Computed values

Mg$_{2}$Cu$_{4}$ZnPb (P6$_{3}$/mmc, no. 194)
functional: DFT (r2SCAN)
B$_{0}$: 86 GPa

CeZrCSe (P6$_{3}$mc, no. 186)
functional: DFT-PBE
B$_{0}$: 118 GPa

VCrNi2Si2 (P21/m)
functional: DFT (r2SCAN)
B$_{0}$: 175 GPa

Ru$_{2}$SiP (P2$_{1}$, no. 4), ISPIN = 1
functional: DFT (r2SCAN)
B$_{0}$: 166 GPa

CsAg$_{3}$HgTe$_{3}$ (Cmme, no. 67)
functional: r²SCAN+rVV10
B$_{0}$: 31 GPa

KLi$_{2}$Gd$_{2}$As$_{3}$ (P-6m2, no. 187)
functional: DFT (r2SCAN)
B$_{0}$: 43 GPa

CrAsO3 (P6322)
functional: r²SCAN+rVV10
B$_{0}$: 49 GPa

Na$_{2}$GeS$_{3}$ (Cc, no. 9)
functional: r²SCAN+rVV10
B$_{0}$: 30 GPa

CoBeSi (Imm2, no. 44)
functional: DFT (r2SCAN)
B$_{0}$: 197 GPa

V$_{3}$Si$_{5}$P (C2, no. 5)
functional: DFT (r2SCAN)
B$_{0}$: 187 GPa

NaNbN$_{2}$ (R-3m, no. 166)
functional: r²SCAN+rVV10
B$_{0}$: 147 GPa

Ag$_{2}$HgGeTe$_{4}$ (I-4, no. 82)
functional: r²SCAN+rVV10
B$_{0}$: 46 GPa